First-principles data

Ag₂SrS₂ in P-3m1 was studied in HSE12s, where its theoretical energy band gap equals 1.97 eV.

TlLi₂AsS₄ in I-42m was studied in r2SCAN, where its theoretical energy band gap equals 1.66 eV.

Within HISS, MgGe₂I₆ in C2/m is found to have a theoretical energy band gap of 3.19 eV.

Within HSE06, Ge3N4 in P31c (-1.2% uniaxial strain along [11-20]) is found to have a theoretical energy band gap of 3.89 eV.